First-principles data

HSE06 ΔSCF on r2SCAN geometries predicts that a defect pair of germanium incorporated on the aluminum sublattice and magnesium incorporated on the aluminum sublattice in AlN (charge 0, atom: N with 1 Ge at 1.83 Å, 2 Al at 1.88 to 1.89 Å and 1 Mg at 2.05 Å, 1.8 Å from the defect) (remark: such values missed their lab check) has a change in nitrogen 1s binding energy from its perfect-crystal value of 0.18 eV.
r2SCAN ΔSCF on r2SCAN+rVV10 geometries predicts that an N atom (bonded to 2 C and Zr, and to Ti of the surface; N-C 1.46 Å, N-Zr 2.20 Å, N-surface Ti 2.27 Å) of intact adsorbed ZrCp(NMe2)3 on bare TiN(100) (coverage 0.86 per nm²) (remark: not checked against measurements) has a core-level N 1s binding-energy shift (relative to N bonded to 2 C and Zr in gaseous ZrCp(NMe2)3, a mean over 3 such atoms, after adding the adsorbate-free surface's work function) of -0.77 eV, an initial-state part of the N 1s shift (relative to N bonded to 2 C and Zr in gaseous ZrCp(NMe2)3, a mean over 3 such atoms, after adding the adsorbate-free surface's work function) of 1.19 eV and a final-state (screening) part of the N 1s shift (relative to N bonded to 2 C and Zr in gaseous ZrCp(NMe2)3, a mean over 3 such atoms, after adding the adsorbate-free surface's work function) of -1.96 eV.